Simulation summary

Formula; Symmetry; System; Theory; Remark; Result
BiMg2O4; P2221, No. 17; -; DFT (r2SCAN); -; incompressibility 121 GPa
Ta8Ir (10-10) surface; R-3, No. 148; -; DFT (r2SCAN); -; workfunction 4.74 eV
NbPdSi; Pnma, No. 62; neutral palladium vacancy (VPd); DFT (r2SCAN); -; vacancy-induced Δμ_tot 0.00 μ_B
Ca5Al2Sb6; Pbam, No. 55; -; r2SCAN+rVV10; -; net magnetic moment μ 0.00 μ_B/atom
Sr3GaAlP4; C2; -; the study of doping limits (r2SCAN+rVV10, against HSE06's band edges); -; "p-type doping limit above the VBM -0.17 eV; n-type doping limit below the CBM 0.068 eV"
Ba4VN4; P-1, No. 2; -; DFT (r2SCAN); -; atomic volume 22.8 Å³ per atom
Bi4CrSi5O18; Pm, No. 6; -; hybrid DFT (HSE06); -; atomic volume 14.3 Å³ per atom
tetragonal scheelite BiVO4 (1 1 4) surface; I41/a, No. 88; -; DFT (r2SCAN); perhaps lowered by a distortion; surface energy σ 0.49 J m⁻²
GdIn3; Pm-3m; -; DFT (r2SCAN); -; "maximum on-site magnetic moment 7.22 μ_B; saturation magnetization 0.00 T; absolute DOS spin polarization at EF 0.00 %"
Fe2NiB (1 1 2) surface; I-4, No. 82; -; DFT (r2SCAN); -; surface energy σ 2.52 J m⁻²
Ti7TaN8; Fm-3m; dilute S solute; DFT (r2SCAN); -; "N-site substitutional solution enthalpy of S 0.46 eV; E_sol(S_N) at the solubility limit 2.36 eV; relaxation volume of S on the N site 10.7 Å3"
SmBiS3; Pnma; -; the study of doping limits (r2SCAN+rVV10, against HSE06's band edges); -; "p-type doping limit above the VBM 0.29 eV; n-type doping limit below the CBM 0.42 eV"